Calculated properties

1. tetragonal Fe3Mn2Pb (space group I41/amd, no. 141): r²SCAN width of the hyperbolic range of photon energy 0.00 eV, chroma C* 5, lightness L* 77.9, redness a* 1, yellowness b* 4, least plasma energy over polarisations 4.60 eV